DFT results

[r2SCAN+U] CuNi₂(PO₄)₂ (No. 14): Curie temperature = 46 K, T_ord (mean field) = 81 K, Weiss temperature = -65 K, total magnon bandwidth W_mag = 63 meV, spin-wave stiffness coefficient = 59 meV Å², exchange stiffness coefficient = 0.50 pJ/m
[r²SCAN] NaAg₄F₅ (No. 87): atomic volume = 13.7 Å³/atom
[r²SCAN] BaSr4O5 (C2/m): bandgap pressure coefficient αP = -16.9 meV/GPa, computed dE_g/d ln V = 1.49 eV, computed logarithmic volume derivative of the minimum direct bandgap = 1.45 eV, hydrostatic bulk modulus = 88.2 GPa
[r²SCAN] TiNb₃In (No. 12): absorption cross section per unit volume of a small sphere in water from 400 to 700 nm = 12 μm²/μm³, absorption cross section per unit volume of a small sphere in water from 700 to 1350 nm = 4.0 μm²/μm³
[r²SCAN] SrPd₃AgAu (No. 187): atomic volume = 19.6 Å³/atom
[r2SCAN shifted to the HSE06 gap] Ba₃O₂S (No. 164): direct-transition absorption onset at α = 1 × 10⁴ cm⁻¹ = 3.15 eV, computed absorption onset energy minus bandgap = 0.18 eV, direct-transition absorption onset at α = 10 × 10⁴ cm⁻¹ = 3.84 eV, α_direct at λ = 589 nm = 0.00 per μm, ideal solar cell efficiency η (thickness L = 0.5 μm, direct absorption) = 2.9 %
[r²SCAN] ErCu4Ag (F-43m): mean Bader atomic volume of erbium = 14.5 Å³, mean Bader atomic volume of copper = 13.5 Å³, mean Bader atomic volume of silver = 18.7 Å³
[r²SCAN] CuCd₂NpO₆ (No. 12): E above hull = 26 meV atom⁻¹, cohesive energy = 4.61 eV per atom, D_calc = 7.85 g/cc, ΔHf (incl. SOC) = -1.893 eV per atom